Within PET-OMat-S (machine-learned potential), monoclinic SnZn4SSe4 in C2/m is found to have a volume per atom of 20.9 Å3/atom.
Within PBE+D3(BJ), trigonal SnSSe in P3m1 (P3m1-ordered, unlike-pair fraction 20%) is found to have a volume per atom of 23.9 Å3/atom.